* ordered W0.5Mo0.5N (P3m1), neutral Mo vacancy, 36-atom cell, μ_i = μ_i(pure element): PET-OMat-S (machine-learned potential) formation energy E_f 2.1 eV
* Si3C2 (R-3m), neutral C antisite on the Si site (next to 1 C), 40-atom supercell, Si-rich conditions: SevenNet-l3i5 (machine-learned potential) formation energy E_f 1.2 eV
* BiSb3SeTe5, neutral Te vacancy (site 2 of 5) in a sheet, 20-atom cell, μ_i = μ_i(pure element): PET-OMAD-S (machine-learned potential) formation energy E_f 1.1 eV
* IrCu intermetallic (P4/mmm), neutral Cu vacancy, 32-atom supercell, Cu-rich conditions: PET-OMat-S (machine-learned potential) formation energy E_f 1.4 eV
* Te5Se7 (P1), neutral Te vacancy (site 2 of 5), 36-atom cell, Se-rich: PBEsol+D3(BJ) (remark: doubtful: it includes the strain energy of another functional's geometry) formation energy E_f 1.2 eV
* Ga2S2Se (Cc), neutral Ga interstitial, 30-atom cell, from the pure elements: rSCAN (remark: doubtful: it includes the strain energy of another functional's geometry) formation energy E_f 2.4 eV
* tantalum titanium carbide TaTiC2 (P4/mmm), neutral C vacancy (next to 4 Ta and 2 Ti), 32-atom cell, μ_i = μ_i(pure element): PET-OMat-S (machine-learned potential) formation energy E_f 0.8 eV
* TaWSi4 (Cmmm), neutral Si vacancy (next to 5 Si, 3 Ta and 2 W), 36-atom cell, from the pure elements: r²SCAN formation energy E_f 3.0 eV
* rhodium monotelluride (P6_3/mmc), neutral N at an interstitial site, 32-atom supercell, Rh-rich conditions: GGA-PBE (remark: doubtful: it includes the strain energy of another functional's geometry) formation energy E_f 3.7 eV
* Si3CGe2 (I-4m2), neutral Ge vacancy, 30-atom cell, μ_i = μ_i(pure element): GGA-PBEsol (remark: doubtful: it includes the strain energy of another functional's geometry) formation energy E_f -0.3 eV
* sodium trivanadate (P2_1/m), neutral O vacancy (site 6 of 8), 48-atom cell, μ_i = μ_i(pure element): GGA-PBEsol formation energy E_f 2.9 eV
* Hf4SiCN2 (C2/m), neutral interstitial C, 24-atom cell, μ_i = μ_i(pure element): revPBE (remark: doubtful: it includes the strain energy of another functional's geometry) formation energy E_f 0.8 eV
* rock-salt hafnium nitride (Fm-3m), neutral interstitial N, 32-atom supercell, Hf-rich conditions: GGA-PBE (remark: doubtful: it includes the strain energy of another functional's geometry) formation energy E_f 6.9 eV
* ordered Hf0.2Ti0.8Se2 (P-3m1), neutral Se vacancy (site 2 of 5), 45-atom cell, μ_i = μ_i(pure element): PBE+D3(BJ) formation energy E_f 2.4 eV
* ordered In0.75Ga0.25Se0.5S0.5 (P3m1), neutral interstitial In, 32-atom cell, μ_i = μ_i(pure element): PET-OMat-S+D3(BJ) (machine-learned potential) formation energy E_f 1.0 eV
* ordered Hf0.5Ti0.5O2 (Pmc2_1), neutral interstitial O, 24-atom cell, μ_i = μ_i(pure element): SevenNet-l3i5 (machine-learned potential) formation energy E_f 0.9 eV
* ordered In0.6Ga0.4As (Cm), neutral Ga antisite on the In site (site 2 of 3), 30-atom cell, μ_i = μ_i(pure element): SevenNet-0 (machine-learned potential) formation energy E_f -0.2 eV
* Si6Sn3GeC2 (P3), neutral Si-on-C antisite (site 1 of 2), 36-atom cell, from the pure elements: r²SCAN formation energy E_f 0.2 eV
* W4S7Se (P3m1), neutral S vacancy (site 5 of 7), 48-atom cell, from the pure elements: PBE+D3(BJ) formation energy E_f 3.6 eV
* CuAl7 intermetallic (C2/m), neutral Cu antisite on the Al site (site 2 of 4), 32-atom supercell, Al-rich conditions: r²SCAN formation energy E_f 0.1 eV
* ordered Cd0.2Mg0.8S (Cm), neutral S vacancy (site 4 of 5), 30-atom cell, μ_i = μ_i(pure element): AM05 formation energy E_f 3.8 eV
* delta-AuSn, neutral Au vacancy, 32-atom supercell, Sn-rich conditions: GGA-PBEsol (remark: doubtful) formation energy E_f 0.2 eV
* CuInAl4S8 (R3m), neutral S vacancy (next to 4 Al), 28-atom cell, from the pure elements: PET-OMat-S (machine-learned potential) formation energy E_f 3.8 eV
* B1 titanium carbide, neutral C vacancy, 32-atom supercell, Ti-rich conditions: r²SCAN+rVV10 (remark: doubtful: it includes the strain energy of another functional's geometry) formation energy E_f -0.9 eV
* ordered W0.5Mo0.5SSe (P-6m2), neutral S vacancy, -1.5% biaxial epitaxial strain on (0001) (ordered-phase indexing), 24-atom simulation cell, elemental phases as reference: optB88-vdW (remark: doubtful: it includes the strain energy of another functional's geometry) formation energy E_f 3.3 eV
* HfZrCO (R3m), neutral Zr-on-Hf antisite, 28-atom cell, from the pure elements: LDA (remark: doubtful: it includes the strain energy of another functional's geometry) formation energy E_f 0.0 eV
* rock-salt lead sulfide, neutral Pb vacancy, 32-atom supercell, S-rich conditions: r²SCAN (remark: doubtful: it includes the strain energy of another functional's geometry) formation energy E_f 1.3 eV
* PtSe2, neutral Se-on-Pt antisite in a sheet, 36-atom cell, Se-rich: GGA-PBEsol (remark: doubtful: it includes the strain energy of another functional's geometry) formation energy E_f 0.6 eV
* hP12-WB2 (P63/mmc), neutral B vacancy (site 1 of 3), 48-atom cell, B-rich: r²SCAN+rVV10 (remark: doubtful: it includes the strain energy of another functional's geometry) formation energy E_f 2.7 eV
* Al3InN4 (Pm-3m), neutral Al vacancy, 32-atom cell, from the pure elements: revTPSS (remark: doubtful: it includes the strain energy of another functional's geometry) formation energy E_f 5.1 eV
* SrAg2 intermetallic (Imma), neutral Ag vacancy, 24-atom supercell, Sr-rich conditions: r²SCAN (remark: doubtful: it includes the strain energy of another functional's geometry) formation energy E_f 0.3 eV
* GeSi2N4 (Imma), neutral N vacancy (next to 1 Ge and 3 Si), 28-atom cell, μ_i = μ_i(pure element): PET-OMat-S+D3(BJ) (machine-learned potential) formation energy E_f 3.8 eV